Simulation summary

Crystal, Symmetry, Case, Functional, Remark, Substitutional energy [eV]
CsKAgSb, P21/m, "Ge substituting for Sb, 1 in 8", SevenNet-l3i5 (machine-learned potential), doubtful: it relaxed to a cell whose proportions differ from the given one's by over 8%, 1.52
HfTiSe2Te2, "P3m1, no. 156", "As-on-Te substitution (site 1 of 4), site fraction 1/12", vdW-DF-cx, doubtful: it includes the strain energy of another functional's geometry, 0.62
Hf6C, "P-31m, no. 162", "Si-on-C substitution, site fraction 1/4", PET-OMat-S (machine-learned potential), -, 2.82
pyrochlore indium disilicate, -, "W-on-In substitution, site fraction 1/8", DFT (PBEsol), -, 2.15
Rh2NiGa3, P4/mmm, "Sn substituting for Ga (14-fold site), 1 in 12", vdW-DF2, doubtful: it includes the strain energy of another functional's geometry, 1.11
Cu2O, Pn-3m, "Sb substituting for Cu, 1 in 16", DFT (LDA), doubtful: it includes the strain energy of another functional's geometry, 0.89
MgMnHfSe4, "Imma, no. 74", "Ag-on-Mn substitution, site fraction 1/4", DFT (PBEsol), -, 0.62
rock-salt TiC, Fm-3m, "Ge substituting for Ti, 1 in 16", r2SCAN+SOC, -, 6.25